First-principles data

Within r2SCAN, Cs4K2Mn2O5 (space group C2/m) is found to have a magnetic moment of 0.00 μB/atom.
silver cobaltite (space group P4/mmm) (at 4 GPa) was studied in PBE (remark: not the ground state), where its magnetic moment equals 0.76 μB/atom.
Pb2RuNbO6 (space group P4/mcc) was studied in PBEsol, where its magnetic moment equals 0.08 μB/atom.
Within WC, a two-dimensional (2D) nanosheet of Mn4Se3Te (+1.5% uniaxial strain along a shortest lattice vector, other dimensions held) is found to have a magnetic moment of 0.69 μB/atom.